Calculated properties

N on O's site in amorphous InGaZnO4 (cooled at 3 K/ps) (at an O site originally bonded to Ga at 1.82 Å, Zn at 1.91 Å, In at 2.07 Å) was studied in HSE06 (relaxed in HSE06) (remark: a learned potential made the glass; not checked against measurements, and a related check on crystals missed; the RPA puts such levels lower in energy; one site in one model), where its transition level (1+/1−) below Ec equals 0.64 eV.
A Cl atom (in Cl2Ta; bonded to Ta; accepting an H bond from O) of the adsorbed product of the step O-H* + (O)2TaCl3* → (O)3TaCl2* + HCl (earlier: TaCl5 binds at O-H and loses Cl as HCl, then the grafted group loses Cl as HCl to another O-H) on amorphous SiO2 with 4.1 OH per nm² (coverage 0.69 per nm²) was studied in r2SCAN+rVV10 (remark: one small patch, and a learned potential made the glass; the surface is metastable, as it has a lower form; the product may have lower forms), where its bond length d(Cl-Ta) equals 2.38 Å, its H-bond distance as acceptor, measured to the H on the donor O equals 2.11 Å and its perpendicular height above the outermost heavy atom of the adsorbate-free substrate equals 1.4 Å.